- YFe2GaC [Cmcm]: DFT (r2SCAN) plasma frequency 2.56 eV, rms Fermi velocity 2.95 ×10⁵ m/s, resistivity times mean free path 24.8 ×10⁻¹⁶ Ω m², lowest plasma frequency 1.51 eV, highest plasma frequency 3.17 eV, resistivity times mean free path along best axis 17.6 ×10⁻¹⁶ Ω m²